Formula, Symmetry, Theory, Result
Sc5Mg2Cu2Ag, "P4/mbm, tetragonal", r²SCAN, EFG Vzz (Mg) 0.32 ×10²¹ V/m²; EFG asymmetry parameter η at the Mg site 0.65; abs(CQ) for Mg 1.53 MHz; Mg NQR frequency ν_NQR (highest line) 0.430 MHz; EFG Vzz (Cu) 1.39 ×10²¹ V/m²; EFG asymmetry parameter η at the Cu site 0.66
FrSnAs, "P63mc, hexagonal", r²SCAN+rVV10, EFG Vzz (Fr) -29.1 ×10²¹ V/m²; EFG asymmetry parameter η at the Fr site 0.00; EFG Vzz (Sn) -15.3 ×10²¹ V/m²; EFG asymmetry parameter η at the Sn site 0.00; EFG Vzz (As) -9.00 ×10²¹ V/m²; EFG asymmetry parameter η at the As site 0.00
NiS2O6, R3, r²SCAN+U+rVV10, EFG Vzz (Ni) 1.35 ×10²¹ V/m²; EFG asymmetry parameter η at the Ni site 0.02; abs(CQ) for Ni 5.28 MHz; Ni NQR frequency ν_NQR (highest line) 2.64 MHz
Pd6Au2Bi, "C2/m, monoclinic", r²SCAN, EFG Vzz (Bi) -21.9 ×10²¹ V/m²; EFG asymmetry parameter η at the Bi site 0.55; abs(CQ) for Bi 224 MHz; Bi NQR frequency ν_NQR (highest line) 36.4 MHz